First-principles data

PBEsol ΔSCF on HSE06 geometries gives an added Sb atom (bonded to 2 O at 1.94 to 1.95 Å and 1 Si at 2.62 Å; 1.7 Å into the amorphous SiO2 from the interface) at a Si dangling bond (backed by two O and one Si) with Sb in place of the Si (charge 0; 1.7 Å into the amorphous SiO2 from the interface) in a stack of Si(110)–SiO2 interface (remark: atoms' shifts narrowly missed their lab check; one small model of the interface) a difference of the Sb 3d binding energy from that of gaseous SbH3 (the solid's counted from the valence band maximum of Si, and the gas's from the vacuum level) of -6.18 eV.